{"formula": "orthorhombic CsCuZrSeS₂", "sg": "No. 63", "xc": "r2SCAN+rVV10", "volume [Å^3/atom]": 24.9}
{"formula": "SrTaO2N", "sg": "Cc", "xc": "r²SCAN", "volume [Å^3/atom]": 13.1}